Computed values

When Br₃C₂Ce₄I₂ (No. 12) is calculated with r²SCAN+rVV10, the electronic density of states N(EF) with SO coupling is 0.16 per eV per atom. When Sc4SnBiN2 (P-6m2) is calculated with r2SCAN meta-GGA, the electronic density of states N(EF) with SO coupling is 0.51 per eV per atom. We ran r2SCAN meta-GGA on intermetallic FeRh₃Ir (No. 11) and found that its electronic density of states N(EF) with SO coupling is 0.94 per eV per atom and its E_coh (SOC) is 5.44 eV per atom. When the cesium gold iodide Cs₄AuI₇ (No. 12) is calculated with r²SCAN+rVV10, the electronic density of states N(EF) with SO coupling is 0.14 per eV per atom. When W2Ga5 (P4/mbm) is calculated with r2SCAN meta-GGA, the electronic density of states N(EF) with SO coupling is 0.42 per eV per atom. We ran r²SCAN+rVV10 on intermetallic Sr₈PtBi₅ (No. 82) and found that its electronic density of states N(EF) with SO coupling is 0.42 per eV per atom. When intermetallic La₆PtIn₃ (No. 58) is calculated with r2SCAN meta-GGA, the electronic density of states N(EF) with SO coupling is 0.85 per eV per atom. When intermetallic Hf₂CoIr (No. 123) is calculated with r2SCAN meta-GGA, the electronic density of states N(EF) with SO coupling is 0.50 per eV per atom and the E_coh (SOC) is 6.51 eV per atom. When ordered SrAuSb₀.₅As₀.₅ (No. 187) is calculated with r²SCAN+rVV10, the electronic density of states N(EF) with SO coupling is 0.05 per eV per atom. When MoPt9In2 (P4/mmm) is calculated with r2SCAN meta-GGA, the electronic density of states N(EF) with SO coupling is 0.42 per eV per atom. We ran r2SCAN meta-GGA on the copper neptunium iridium oxide Cu₂NpIrO₈ (No. 65) and found that its electronic density of states N(EF) with SO coupling is 0.40 per eV per atom. We ran r²SCAN+rVV10 on the manganese gold indium telluride MnAuInTe₃ (No. 63) and found that its electronic density of states N(EF) with SO coupling is 0.32 per eV per atom.